Calculated properties

r2SCAN+SOC run on BaAg2AlSe4 (001) surface [I222, no. 23], 12.0 Å thin film finished: WF = 5.75 eV